{"compound": "gaseous Si2F6⁻", "system": "doublet, anion of: hexafluorodisilane", "method": "ωB97X-D3(BJ)", "shortest Si-F bond length [Å]": 1.628, "longest Si-F bond length [Å]": 1.648, "Si-Si distance [Å]": 2.420}